When O<sub>16</sub>RhZn<sub>7</sub> (P-1) is calculated with HSE, the calculated band gap is 2.52 eV.
We ran r²SCAN on Nb<sub>6</sub>Ta<sub>3</sub>Ti (P2<sub>1</sub>/m) and found that its calculated band gap is 0.00 eV.